First-principles data

Q: What does HSE06 on r2SCAN+rVV10 geometries give for polar orthorhombic (Pca21) Hf0.5Zr0.5O2 with Fe on 18.8% of the cation sites and compensating vacancies on 4.69% of the O sites (stress-free, one quasi-random Hf13Zr13Fe6O61 cell, lowest unconstrained path found for polarization reversal in 32 formula units) (remark: the saddle is unconfirmed)?
A: The theoretical E_g (at the transition state) is 3.41 eV.